Computed values

Crystal & Symmetry & Case & Functional & Remark & Substitution energy [eV] \\
\hline
RuNiCu & P3m1, #156 & ruthenium-site iridium, site fraction 1/9 & r2SCAN-L & doubtful: it includes the strain energy of another functional's geometry & -0.40 \\
La$_4$Pt$_3$Cu & Pmm2, #25 & platinum-site aluminum (site 3 of 3), site fraction 1/12 & DFT-HSE06 & doubtful: it includes the strain energy of another functional's geometry & 1.92 \\
CdInAlSe$_4$ & I$\bar{4}$, #82 & selenium-site sulfur, site fraction 1/20 & DFT-PBEsol & - & -0.22 \\
Sc$_5$Co$_2$Te & Fmmm, #69 & scandium-site bismuth (4-fold site), site fraction 1/20 & PET-MAD-S 1.6 (machine-learned potential) & - & -0.67 \\
Cs$_2$IrClBr$_5$ & I4mm, #107 & iridium-site antimony, site fraction 1/4 & r2SCAN+rVV10 & - & -1.57 \\
Ag$_2$HgSnS$_4$ & Pmn2$_1$, #31 & tin-site indium, site fraction 1/4 & DFT-PBEsol & - & 0.13 \\
LuCuO$_2$ & P6$_3$/mmc, #194 & lutetium-site strontium, site fraction 1/8 & MS-PBEl & doubtful: it includes the strain energy of another functional's geometry & 3.11 \\
Zn8SSe7 & P3m1 & P substituting for Se (site 3 of 7), 1 in 21 & r2SCAN+SOC & doubtful: it includes the strain energy of another functional's geometry & 2.04 \\
Cu$_3$SbS$_4$ & Pmn2$_1$, #31 & copper-site tin (site 2 of 2), site fraction 1/12 & DFT-HSE06 & - & 1.51 \\
Nb$_5$Se$_4$ & I4/m, #87 & niobium-site silver (7-fold site), site fraction 1/15 & DFT-r2SCAN & - & 1.47 \\
NaMgSb & P4/nmm & Te substituting for Sb, 1 in 16 & N12 & - & -0.30 \\
Ta$_5$Si$_3$ & Fmmm, #69 & tantalum-site antimony (4-fold site), site fraction 1/20 & DFT-HSE06 & doubtful: it includes the strain energy of another functional's geometry & 5.48 \\
Ir$_2$S$_3$ & Pbcn, #60 & iridium-site cobalt, site fraction 1/16 & DFT-r2SCAN & - & 0.16 \\
ScSi$_2$NbO$_8$ & I$\bar{4}$, #82 & silicon-site gallium (site 2 of 2), site fraction 1/4 & MACE-MPA-0+D3(BJ) (machine-learned potential) & - & 3.91 \\
BaAu$_2$GaSi & Cmme, #67 & gold-site silver (4-fold site), site fraction 1/12 & DFT-HSE06 & - & 0.45 \\
Sc$_6$As$_5$Te & C2/m, #12 & scandium-site tungsten (site 2 of 2), site fraction 1/18 & DFT-HSE06 & doubtful: it includes the strain energy of another functional's geometry & 5.04 \\
KGeCl3 & P21/m & In substituting for Ge, 1 in 6 & r2SCAN+D3(BJ) & doubtful: it includes the strain energy of another functional's geometry & -0.04 \\
Ti$_6$IrPd & Pm$\bar{3}$, #200 & iridium-site copper, site fraction 1/4 & DFT-HSE06 & - & 2.10 \\
Sc$_4$CSb$_2$ & I4/mmm, #139 & antimony-site bismuth, site fraction 1/10 & DFT-PBEsol & - & 0.52 \\
Ba$_3$Sb$_2$O & Pbam, #55 & antimony-site tellurium (site 2 of 2), site fraction 1/16 & DFT-HSE06 & - & -0.58 \\
SrPt$_2$B & P3$_2$12, #153 & boron-site chlorine, site fraction 1/9 & DFT-HSE06 & - & 0.45 \\
BaSr$_4$Zn & P4/mmm, #123 & zinc-site aluminum, site fraction 1/4 & r2SCAN+SOC & doubtful: it includes the strain energy of another functional's geometry & 0.05 \\
CaBi$_2$SnO$_6$ & R3, #146 & tin-site gallium, site fraction 1/4 & DFT-r2SCAN & - & 1.39 \\
Pd$_{12}$AgSn$_3$ & P4/mmm, #123 & tin-site cadmium (site 1 of 2), site fraction 1/6 & r2SCAN+SOC & doubtful: it includes the strain energy of another functional's geometry & 0.75 \\
Y$_3$GaO & Cmcm, #63 & gallium-site aluminum, site fraction 1/6 & DFT-PBEsol & - & 0.61 \\
Zr4Co7Ge6 & Im-3m & Ga substituting for Co (6-fold site), 1 in 14 & rMS-RPBEl & doubtful: it includes the strain energy of another functional's geometry & 2.23 \\
K2ScRuO6 & Fm-3m & Ba substituting for K, 1 in 8 & TPSS & doubtful: it includes the strain energy of another functional's geometry & -4.18 \\
Ta$_4$MoSi$_3$C$_8$ & P3m1, #156 & carbon-site nitrogen (site 4 of 8), site fraction 1/24 & DFT-PBEsol & - & -1.50 \\
Ta$_4$VC$_5$ & I4/mmm, #139 & carbon-site phosphorus (next to 6 Ta), site fraction 1/25 & DFT-PBEsol & doubtful: the cells may differ in a second way, such as a distortion that only some of them made, so their differences needn't come from the stated change & 2.18 \\
TiAu$_2$Al & Fm$\bar{3}$m, #225 & gold-site copper, site fraction 1/16 & DFT-r2SCAN & - & 0.33 \\
TiV$_2$Co$_9$ & P4/mmm, #123 & vanadium-site molybdenum, site fraction 1/8 & mBEEF & doubtful: it includes the strain energy of another functional's geometry & 0.72 \\
chalcopyrite AgInTe$_2$ & - & indium-site hafnium, site fraction 1/8 & DFT-HSE06 & doubtful: it includes the strain energy of another functional's geometry & 0.39 \\